First-principles data

(31-42) twin boundary of HCP Ti by PBEsol + Landauer transport (remark: the same calculation in r2SCAN missed its lab check; may depend on the cell's size; its magnetic state is unsure) -> RA 2.59 fΩ m², electron reflection coefficient R (mean) 62.1 %, area-normalised Landauer conductance, G/A 0.2396 ×10¹⁵ S/m²
wurtzite AlN, Si dopant on a N site, defects of charge -1 at 1×10²⁰ cm⁻³, 300 K, single-mode relaxation time approximation, no scattering by free electrons or holes by HSE06 (partly with r2SCAN force constants) + T-matrix and Boltzmann transport (remark: the same calculation in r2SCAN missed its lab check on dopants that give free carriers; the defect's scattering is probably a little low; the change in the bonds probably reaches beyond the atoms calculated) -> frequency below which phonons carry 50% of the heat 3.1 THz, Λ_ph at 50% cumulative κ_ph 470 nm
reaction H2O* + O* → 2 OH* on N-terminated ε-TaN(10-11) by harmonic transition-state theory on rev-vdW-DF2 (remark: this method missed its lab check on barriers) -> log10 k_fwd (s⁻¹ per site, unit coverages) at 200 °C 9.3, log10 k_fwd (s⁻¹ per site, unit coverages) at 300 °C 9.9, log10 k_fwd (s⁻¹ per site, unit coverages) at 400 °C 10.2, log10 k_b (s⁻¹ per site, unit coverages) at 300 °C 4.2
aqueous ligand exchange [CoF(H2O)5]²⁺ + F⁻ → [CoF2(H2O)4]⁺ + H2O by ωB97M-V/SMD//B3LYP-D4 with no outer waters (remark: this method missed its lab check; the method's mean absolute error on like measurements is 8.1 log units) -> binding constant expressed as log10 K at 25 °C 19.2, standard reaction Gibbs energy at 25 °C -109.4 kJ/mol
rhombohedral AlF3, Sn dopant on an Al site by HSE (remark: the host's gap may be too narrow; this method missed its lab check) -> trap level E_t − E_v (0/+1) 6.51 eV, trap depth E_c − E_t (0/+1) 4.03 eV, trap level E_t − E_v (−1/0) 6.76 eV, trap depth E_c − E_t (−1/0) 3.78 eV
dissociation of FeO(OH)2⁺ into FeO(OH) and OH⁺ in the gas phase by ωB97M-V//ωB97X-D3(BJ) (remark: not checked against measurements; the double hybrid and the other functionals disagree; a ground state's spin is unsure; spin-contaminated) -> ΔE_diss(0 K) 5.58 eV
SiBrCl2/MoSi2(10-11) (hexagonal phase, Si termination) by RPBE//rev-vdW-DF2 (remark: the same calculation in rev-vdW-DF2 missed its lab check) -> E_f (vs. HCl(g), SiH4(g), HBr(g), H2(g)) -1.98 eV
gaseous Al(allyl)⁺, doublet, rearranged, cation of: (allyl)aluminium by ωB97X-D3(BJ) -> Al-C distance (min.) 2.259 Å
polar o-phase (Pca21) HfO2 (010) film with 6 layers of metal ions and vacuum on both sides, c as polar axis, peroxo groups on both surfaces from 1 additional O per 26 Å² on each by r2SCAN+rVV10 (remark: not checked against measurements; rough) -> triplet energy relative to the singlet 3.9 eV
gaseous Fe(OAc)2 by PBE0-D3(BJ) -> E_T − E_Q 60.2 kJ/mol
melt-quenched amorphous InGaZnO4 (quench rate 3 K/ps), Zn atom (bonded to 4 O; 3.39 Å from the defect) at interstitial H (charge -1; as H on metal; nearest metals Zn at 1.6 Å, In at 1.8 Å, In at 3.4 Å, In at 3.4 Å and Zn at 3.4 Å) by HSE06 on r2SCAN geometries (remark: such values missed their lab check; a learned potential made the glass; usually not the lowest form at this charge; includes a lasting rearrangement of the glass; the sign means little, as η is near 1) -> C_Q (e²qQ/h) of ⁶⁷Zn 19.5 MHz
gaseous Mo(NH2)⁻, quintet, anion of: amidomolybdenum by r2SCAN-D4//ωB97X-D3(BJ) -> E_el(septet) − E_el(quintet) 0.11 eV
the aqueous cleavage of the Ge-H bond of Ge(OH)3-H by OH⁻, 3 further explicit waters, etchant at 1 mol/L, an alternative to the lowest path found, associative path by DLPNO-CCSD(T)/CBS//B3LYP-D4 plus ωB97M-V/SMD solvation (remark: this method missed its lab check; ωB97M-V's barriers for Ge and SiGe are far above those from measured etch rates) -> largest free energy barrier at 25 °C measured from the reactants or any preceding minimum 121.2 kJ/mol
anatase TiO2 supercell of 16 formula units with 1 La and 1 Ta substituting for Ti, lowest-energy config. found, stress = 0, SG C2, ideal anatase axes, a ≤ b, single domain, const. strain, T = 0 K by GGA-PBEsol (remark: the same calculation in r2SCAN+rVV10 missed its lab check; the cell is polar, so this may be a frozen ferroelectric's response) -> lowest eigenvalue of ε(0) 23.0, intermediate principal component of the diagonalized static dielectric tensor 42.9, largest eigenvalue of the static dielectric tensor 44.6
HfN (Fm-3m, no. 225), Ti dopant on a Hf site by PBEsol on r2SCAN geometries (remark: not checked against measurements) -> Ti impurity formation energy, referenced to bulk Ti and bulk Hf 0.07 eV
N solute at the Σ5(210)[001] STGB in bcc Mo, A = 0.89 nm² per solute by r²SCAN (remark: only its sign was checked against measurements) -> Rice-Wang change in work of separation per solute atom, solute left in its as-cleaved position (negative if embrittling) -0.41 eV, ΔW_sep (solute at its as-cleaved surface site) -0.07 J/m²
Ru cluster with 6 atoms on Cu(111), unreacted on the surface by GGA-PBEsol (remark: the same calculation in r2SCAN+rVV10 missed its lab check; its magnetic state differs between methods) -> energy of the heaped or upright form less the flat-lying form 1.11 eV
zinc-blende GaAs (F-43m, no. 216), Nb dopant on a Ga site by r²SCAN -> shortest Nb–As bond length, q = +1 2.53 Å, niobium displacement from the lattice site in the +1 charge state 0.11 Å, shortest Nb–As bond length, q = 0 2.54 Å, niobium displacement from the lattice site in the 0 charge state 0.08 Å
the gas-phase dissociative ionization e⁻ + Re(OH) → Re⁺ + OH + 2 e⁻ by PBE0-D3(BJ)//ωB97X-D3(BJ) (remark: not checked against measurements; includes a large, rough spin-orbit shift) -> 0 K thermochemical threshold energy 11.10 eV
the aqueous cleavage of the Si-N bond of Si(NH2)3-N(SiH3)2 (a cluster model of silicon nitride) by acetic acid, 3 further explicit waters, etchant at 1 mol/L, associative path by ωB97M-V/SMD//B3LYP-D4 (remark: this method missed its lab check) -> G(reactant complex) − G(separated reactants) at 25 °C 3.4 kJ/mol, Gibbs free energy of the first transition state (Si-O bond formation) relative to the separated reactants at 25 °C 43.4 kJ/mol, free energy of intermediate 1 (adduct) at 25 °C with respect to the separated reactants 9.5 kJ/mol, G(TS2, 3 H transfers) − G(separated reactants) at 25 °C 51.2 kJ/mol, free energy of intermediate 2 (an adduct) with respect to the isolated reactants at 25 °C -43.2 kJ/mol, free energy of the Si–O bond-forming transition state TS3 relative to the isolated reactants at 25 °C 4.8 kJ/mol
clean beta-phase Si3N4(10-10) substrate after SiCl4 adsorption, coverage 0.76 per nm², reacted: split into SiCl2 (on N) and 2 × Cl (on Si), 2 Si-Cl bonds opened by HSE06-D3//r2SCAN+rVV10 (remark: not checked against measurements; other products may be lower) -> adsorption energy with surface reaction, referenced to the gas-phase molecule (exothermic negative) -6.99 eV
α-cristobalite SiO2(101) with 4.9 single silanols per nm², O atom (in C9H17HfN2O3; bonded to C and O) of the adsorbed product of the step O-Hf(C5H5)(NMe2)2* + O3 → O-Hf(NMe2)2(C5H5O3)* (earlier: HfCp(NMe2)3 binds at O-H and loses NMe2 as HNMe2), coverage 0.61 per nm² by r2SCAN ΔSCF on r2SCAN+rVV10 geometries (remark: its lab check passed, but had no case like this; the product may have lower forms; less sure, as electrons probably drifted into a level that the hole pulls down) -> binding energy E_b of the oxygen 1s level with respect to the vacuum level of the surface without adsorbates (calibrated to one measured line) 538.87 eV, E_B(O 1s) − E_B(substrate O 1s) 0.90 eV, final-state component of the O 1s CLS (referenced to the substrate line) -0.61 eV
c-BP, Ta dopant on a B site, charge q = 0, 2S = 2, n_def = 1×10²⁰ cm⁻³ by PBEsol (partly with r2SCAN force constants) + T-matrix and Boltzmann transport (remark: the same calculation in r2SCAN missed its lab check; leaves out scattering by the defect's spin or reorientation; from a small supercell, whose images affect the defect strongly) -> average defect scattering rate of 1.5 THz phonons from mass contrast alone 1.6 ns⁻¹, average defect scattering rate of 2 THz phonons from mass contrast alone 7.5 ns⁻¹, average defect scattering rate of 3 THz phonons from mass contrast alone 200 ns⁻¹, average defect scattering rate of 4 THz phonons from mass contrast alone 500 ns⁻¹, average defect scattering rate of 6 THz phonons from mass contrast alone 67 ns⁻¹, average defect scattering rate of 8 THz phonons from mass contrast alone 66 ns⁻¹
peroxide defect formed by hole self-trapping (charge state +2) in a-Ga2O3, within a few angstroms of a valence-band-edge oxygen atom, originally with gallium neighbors at 1.78, 1.92 and 1.94 Å, Fermi energy at the conduction band edge, with respect to the perfect film by HSE (remark: a learned potential made the glass; not checked against measurements, and a related check on crystals missed; one site in one model) -> charged-state formation energy (q = +2) 4.47 eV